Computed values

Q: What does r2SCAN+rVV10 give for hexagonal Pd2Si(11-21) deposited on tetragonal Li2CN2(101) (remark: this method failed a lab check: work of separation)?
A: The work of separation is 0.80 J/m².